Computed values

Crystal  Symmetry  Theory  Minimum Ni–Ga interatomic distance [Å]  Minimum Ni–As interatomic distance [Å]  Closest Ni–Ni contact distance [Å]
Ni9Ga2As  P4/mmm, #123  DFT-r2SCAN  2.49  2.50  2.50